First-principles data

Within r2SCAN, tetragonal Hf5Co4Rh intermetallic (space group No. 123) is found to have a nearest neighbours (Hf–Co) of 2.73 Å and a nearest neighbours (Hf–Rh) of 2.80 Å.
Within r2SCAN, orthorhombic Ni7Pt3 intermetallic (space group No. 25) is found to have a nearest neighbours (Ni–Ni) of 2.39 Å and a nearest neighbours (Ni–Pt) of 2.57 Å.